Simulation summary

TASK gives a sheet of Ca2HgBr6 [C2/m] (1 layer) a theoretical smallest direct gap of 3.247 eV.
r2SCAN+D3(BJ)-ATM predicts that Li₄IrO₅ (lithium iridium oxide) [I4/m] has an electronic density of states near the Fermi level (within about 0.4 eV) of 0.474 states/eV per atom.
SOGGA gives the (100) face of Hf-Pt-Pd-Cu compound HfPtPdCu [I-4m2] (4.0 Å slab) (remark: doubtful: it includes the strain energy of another functional's geometry) a surface energy of 2.36 J m⁻².
HSE06 hybrid DFT gives a Co_Ni center in Ni-Ga compound NiGa₅ [I4/mcm] (1 out of 4) (remark: doubtful) an electronic density of states near the Fermi level (within about 0.4 eV) of 0.254 states/eV per atom.
r2SCAN meta-GGA gives the (010) face of Ni-Cu-Al compound NiCu₅Al₆ [Cmmm] (18.5 Å slab) (remark: doubtful: the k-mesh, or the interpolation on it, may be too coarse) a vacuum work function of 4.67 eV.
HSE06 hybrid DFT predicts that a neutral V_Sn center (site 1 of 2) in CrSn₄Se₈ (chromium tin selenide) [R-3m] (supercell size: 26 atoms) has a total magnetization of the cell of 6 μB and a largest atomic spin magnetic moment of 3.038 μB.
GGA-PBEsol gives a Cd_Ag center (next to 8 Ag and 4 Au) in Au-Ag compound AuAg₂ [Fddd] (1 out of 16) an electronic density of states near the Fermi level (within about 0.4 eV) of 0.282 states/eV per atom.
r2SCAN meta-GGA predicts that the (001) face of PdTeI [P4₂/mmc] (11.2 Å slab) has a mean nearest-neighbour (NN) spacing of 2.648 angstrom, a slab thickness between the outermost nuclei of 8.562 angstrom and a shortest interatomic distance d_min of 2.591 angstrom.
HSE06 hybrid DFT gives Mn substituting for V (site 3 of 3) in V5S8 [C2/m] (1 in 10) a spin polarisation in the vicinity of the Fermi level of 99.39 %, a total magnetization of the cell of 20 μB and a largest atomic spin magnetic moment of 3.624 μB.
r2SCAN meta-GGA gives a Mo_As center in Cu₃AsS₄ [I-42m] (1 out of 4) a ΔE_sub of -1.34 eV.
vdW-DF2 predicts that the (010) face of NbCoAs (niobium cobalt arsenide) [Pnma] (5.6 Å slab) has a vacuum work function of 4.70 eV.
HSE03 gives Mg₂RhSi (magnesium rhodium silicide) [P6₃/mmc] an electronic density of states near the Fermi level (within about 0.2 eV) of 0.195 states/eV per atom.
PET-MAD-S 1.6 (machine-learned potential) predicts that Ta substituting for Zr in ZrI2Cl [Ama2] (1 in 8) (remark: doubtful: it includes the strain energy of another functional's geometry) has a ΔE_sub of 2.96 eV.
PET-OMat-S (machine-learned potential) predicts that a P_S center (site 2 of 6) in Cd₃Zn₅S₆Te₂ [P3m1] (1 out of 18) has a ΔE_sub of 1.74 eV.
GGA-PBEsol predicts that the (100) face of ordered HgSe₀.₄Te₀.₆ [I-4m2] (6.8 Å slab) has a surface energy of 0.20 J m⁻².
r2SCAN+rVV10 predicts that the (001) face of cementite-type Cr₃C (6.7 Å slab) has a surface energy of 3.35 J m⁻².
r2SCAN meta-GGA predicts that the (010) surface of Hg2Zn3S2Te3 [Imm2] (4.2 Å film) has an ionisation energy of 4.88 eV.
vdW-DF-cx predicts that a Bi_Cd center in CdIn₂O₄ (cadmium indate) [I4₁/amd] (1 out of 4) (remark: doubtful: it includes the strain energy of another functional's geometry) has a ΔE_sub of 1.03 eV.
HISS gives Al substituting for V in VOF2 [Cc] (1 in 8) (remark: doubtful: the cell isn't fully relaxed) a theoretical widest band gap in the vicinity of the Fermi level of 3.752 eV, a theoretical gap between the highest occupied and lowest unoccupied levels of 3.752 eV, a total magnetization of the cell of 6 μB and a largest atomic spin magnetic moment of 0.811 μB.
GGA-PBEsol gives Ga substituting for Rh in SrRhPF [P4/nmm] (1 in 8) an electronic density of states near the Fermi level (within about 0.4 eV) of 0.361 states/eV per atom.
r2SCAN meta-GGA gives the (110) surface of Mg2Au3Bi [P4/mmm] (4.7 Å film) (remark: doubtful) a vacuum work function of 3.94 eV.
r2SCAN meta-GGA predicts that a neutral V_Pd center in Pt-Pd-Al compound Pt₂PdAl [P4/mbm] (supercell size: 32 atoms) has a mean radial displacement of the defect's first coordination shell (positive outward) of -0.062 angstrom and a maximum host-atom displacement of 0.131 angstrom.
r2SCAN meta-GGA predicts that a Pt_Co center in L21 Co₂FeAl (1 out of 16) has a ΔE_sub of -0.92 eV.
r2SCAN meta-GGA gives a sheet of MgSc2Br6 [C2/m] (1 layer) a vacuum work function of 3.64 eV.